First-principles data

At the GGA-PBEsol level, Cd5SeTe4 (space group I4/mmm) (+2% uniaxial strain along [110]) shows an average transverse strain of -0.486 %.
At the GGA-PBEsol level, MnFe2Pt4Ni5 (space group P4mm) (-1.5% uniaxial strain along [001]) shows an average transverse strain of 0.539 %.